Formula  Symmetry  System  Theory  Result
hexagonal ZrTiInC (zirconium titanium indium carbide)  P$\bar{6}$m2, No. 187  neutral native titanium interstitial, 32-atom supercell, referenced to the pure elements  PBEsol  formation energy 4.0 eV
trigonal Nb$_2$W$_2$SSe$_7$  P3m1, No. 156  neutral niobium monovacancy (site 1 of 2), 48-atom supercell  PBE  electronic DOS in a window of about ±0.4 eV centered on the Fermi energy 0.321 states/eV per atom